r2SCAN+rVV10 run on Ag2SnTe3 in Imm2 finished: mean Bader basin volume (Ag) = 25.3 Å³, mean Bader basin volume (Sn) = 27.1 Å³, mean Bader basin volume (Te) = 39.9 Å³